H-terminated Si(111) with one H per top-layer Si atom, etch step (*Si)SiBr3 + Br2(g) → *SiBr + SiBr4(g) (Br2 breaking the last Si-Si back bond), 1.15 nm² slab cell / transition-state theory on RPBE//r²SCAN+rVV10 (remark: r2SCAN+rVV10 missed its lab check on barriers; a lower path may exist) / log10 of the gas-surface reaction rate per open site in s⁻¹ at 1 Torr and 25 °C, gas phase as the initial state: -24.9 / log10 of the gas-surface reaction rate per open site in s⁻¹ at 1 Torr and 250 °C, gas phase as the initial state: -13.4 / log10 of the gas-surface reaction rate per open site in s⁻¹ at 1 Torr and 600 °C, gas phase as the initial state: -7.1